First-principles data

an orthorhombic (Pca2_1) Hf0.5Zr0.5O2(111) ferroelectric capacitor with Ru(0001) electrodes at zero bias (6 cation planes thick, ordered alloy, hcp Ru strained to fit the film, abrupt single-domain model, polarization counted from cubic fluorite, with 1/2 O removed for each outermost cation at its top interface, polarized toward the top interface, at the interface that the polarization points toward) was studied in r2SCAN+rVV10 (remark: not checked against measurements), where its Hf(film)–Ru(electrode) contacts per unit interface area equals 17.7 per nm², its minimum d(Hf–Ru) across the interface (film Hf, electrode Ru) equals 2.68 Å and its interatomic distance averaged over Hf(film)···Ru(electrode) contacts equals 3.16 Å.